Computed values

(101) face of alpha-cristobalite SiO2 carrying 4.9 hydroxyls per square nanometre as single silanols, C atom (in C4H12NOSi; bonded to 3 H and C; one of 2 alike) of the adsorbed product of the step O-SiH2(NEt2)* + N2O → O-SiH(NEt2)(OH)* + N2 (earlier: SiH2(NEt2)2 binds at O-H and loses NEt2 as HNEt2), coverage 0.61 per nm² | PBEsol ΔSCF on r²SCAN+rVV10 geometries (remark: not checked against measurements; the product may have lower forms) | core-level C 1s binding-energy shift (relative to C bonded to 3 H and C in gaseous SiH2(NEt2)2) 0.03 eV
polar o-Hf0.5Zr0.5O2 with 6.25% of the cations replaced by Sc and 1.56% of the O sites left vacant as compensation, (111) film at -2% biaxial strain, one quasi-random Hf15Zr15Sc2O63 cell, uniform polarization reversal with the polar and spacer layers swapping roles | DFT (PBEsol) (remark: not checked against measurements) | activation barrier for ferroelectric switching 48.1 meV per formula unit | ΔE(reversed − initial), same dopant site occupancy 18.7 meV per formula unit | spontaneous polarization Ps (half the switched charge along c) 55.0 μC/cm2
amorphous oxide of Ga and Zn in the atomic ratio 5:1, O atom (neighbours Ga at 1.81 Å (which has 5 O), Ga at 1.81 Å (4 O), Ga at 2.28 Å (4 O); 4.45 Å from the defect) at an O vacancy holding one H (charge 0; as H on metal; the missing O was bonded to 3 Ga; nearest metals Ga at 1.8 Å, Ga at 1.9 Å, Ga at 2.3 Å, Ga at 2.9 Å and Ga at 3.3 Å) | HSE06 on r²SCAN geometries (remark: not checked against measurements; a learned potential made the glass; this form is never the stable one in HSE06) | contact hyperfine parameter for O-17 -37.5 MHz | smallest-magnitude ¹⁷O A-tensor principal component -29.3 MHz | principal ¹⁷O hyperfine coupling constant of intermediate magnitude -29.4 MHz | largest-magnitude principal component of the oxygen-17 hyperfine interaction -53.8 MHz
surface reaction Al(CH3)3* + CuCl* ⟶ Al(CH3)3Cl* + Cu* on the Al-terminated (001) slab of θ-phase CuAl2 | harmonic transition-state theory on RPBE//rev-vdW-DF2 (remark: the surface itself rearranges) | log10 kb (s⁻¹ per site, unit coverages) at 300 °C 9.6
gas-phase electron-impact dissociative ionization e + NiHCl → NiH⁺ + Cl + 2e | B2GP-PLYP-D3(BJ)//ωB97X-D3(BJ) (remark: not checked against measurements) | thermochemical threshold at 0 K 11.91 eV
gas-phase reaction Co(CO)2(NO)(py) → Co(CO)(NO)(py) + CO, py: pyridine | a collision-limit estimate on ωB97M(2)//PBE0-D3(BJ) (remark: not checked against measurements; the functionals disagree widely) | upper-bound log10 k(p→∞) at 200 °C, with k in s⁻¹ -2.1 | upper-bound log10 k(p→∞) at 300 °C, with k in s⁻¹ 1.5 | upper-bound log10 k(p→∞) at 400 °C, with k in s⁻¹ 3.9
InGaZnO4 (amorphous, quench rate = 3 K/ps), Zn atom (bonded to 4 O; 3.38 Å from the defect) at interstitial H (charge -1; as a hydroxyl; nearest metals Zn at 2.2 Å, In at 2.6 Å, Ga at 2.6 Å, In at 2.7 Å and In at 2.8 Å) | r2SCAN meta-GGA (remark: such values missed their lab check; a learned potential made the glass; metals trap two of the electrons, and in HSE06 such forms are almost never as stable as charge +1; includes a lasting rearrangement of the glass) | electric quadrupole interaction constant C_Q(⁶⁷Zn) -20.1 MHz | EFG tensor asymmetry 0.89
Cl-terminated Si(100)-(2×1) (one Cl per dimer atom), etch step (*Si)2(*SiCl)SiCl + CF2(g) → (*Si)2SiCl-CF2-*SiCl (CF2 inserting into the Si-Si dimer bond), 1.18 nm² cell | HSE06-D3(BJ)//r²SCAN+rVV10 (remark: its k-points omit Γ, so the gap may be too wide) | calculated pre-reaction bandgap of the thin slab with surface states 1.95 eV | highest occupied level of the slab relative to the vacuum level before reaction -6.55 eV | slab conduction band minimum (CBM) including surface states, relative to vacuum, before reaction -4.60 eV | calculated electronic band gap of the thin slab model at the end of the step, including surface states, with any evolved gas removed 2.03 eV | vacuum-referenced energy of the slab's highest occupied state after reaction and desorption of any volatile product -6.71 eV | bottom of the slab's unoccupied states relative to vacuum at the end of the step, with any evolved gas removed -4.68 eV
aqueous cleavage of the Ge-H bond of GeH(GeH3)2-H (a cluster model of germanium) by two HF, 3 further explicit waters, etchant at 1 mol/L, its parts already together, direct path with no adduct | ωB97M-V/SMD//B3LYP-D4 (remark: this method missed its lab check) | reactant complex (RC) electronic energy relative to infinitely separated reactants -27.6 kJ/mol | electronic energy of the transition state relative to the separated reactants (Ge-F forms, Ge-H breaks and 4 H transfers) 88.2 kJ/mol | electronic energy change from the isolated reactants to the product complex -16.3 kJ/mol
CCCC* → 2 C2* on the Si-terminated IrSi(011) surface (b < a < c) | RPBE//rev-vdW-DF2 (remark: not checked against measurements) | reaction energy at infinite separation of the adsorbed species 0.49 eV
vacuum-separated Hf0.5Zr0.5O2 (112) slab containing 8 cation planes and constructed from the tetragonal structure (space group P42/nmc), indexed on a 3.6 × 3.6 × 5.2 Å cell, Hf and Zr in alternate planes, at -1.5% biaxial strain, bare | r²SCAN+rVV10 (remark: not checked against measurements; the k-mesh can miss a band edge) | electron affinity from the bulk band edge for the surface with the higher vacuum level 2.42 eV | electron affinity (EA) based on the bulk conduction band edge, on the side where the vacuum level is lower 2.36 eV
dissociation of adsorbed C2H4 into 2 adsorbed CH2 on Rh(111) | RPBE//rev-vdW-DF2 (remark: not checked against measurements) | reaction energy at infinite separation of the adsorbed species 0.47 eV
precursor complex of the gas-phase CH3CH2OH + Si(O)(OSiH3)2 reaction yielding Si(OH)(OSiH3)2(OCH2CH3), singlet; second reactant: a molecular model of a silanone, which is an Si=O; surface modeled: silica | ωB97X-D3(BJ) | interatomic distance R(H-O) for the bond cleaved during the reaction 0.97 angstrom | H-O MBO (bond broken on reaction) 0.90 | d(H–O) for the bond formed by the reaction 2.37 angstrom | Mayer bond order (MBO) of the H–O bond created during the reaction 0.03 | d(Si–O) for the bond formed by the reaction 1.88 angstrom | Mayer bond order (MBO) of the Si–O bond created during the reaction 0.61
gas-phase reaction RhF3 + H2 → RhHF2 + HF | PBE0-D3(BJ) | absolute wavenumber of the transition state's imaginary normal mode 1047 cm⁻¹ | d(H-H) of the breaking bond in the transition state 0.983 angstrom | interatomic distance between rhodium and fluorine in the transition state, for the bond that breaks 2.026 angstrom | F···H separation in the TS structure for the nascent bond 1.254 angstrom | Rh···H separation in the TS structure for the nascent bond 1.743 angstrom
bare TiSi2 (001) substrate (C54 phase), surface Ti atom (bonded to H and 8 Si, and to C and Co of the adsorbate; level with the adsorbate-free surface's top heavy atom) beside intact adsorbed CoCp2, coverage 0.64 per nm² | r²SCAN ΔSCF on r²SCAN+rVV10 geometries (remark: its lab check passed, but had no case like this; the thin slab distorts; the surface is metastable, as it has a lower form; partly dissociated, with a bond stretched by over 18%; its calibration, in a metal, may not carry over) | binding energy of the Ti 2p3/2 photoemission line (zero at the Fermi level, calibrated using one measured line) 453.91 eV
NiCl2(10-14) with a single extra NiCl2 formula unit, reaction Ni* + CO(g) → Ni(CO)* at the added Ni atom (originally bonded to 4 Cl), 1.44 nm² cell | r²SCAN+rVV10 (remark: not checked against measurements; another spin state is close in energy) | reaction energy for uptake of the ligand -1.18 eV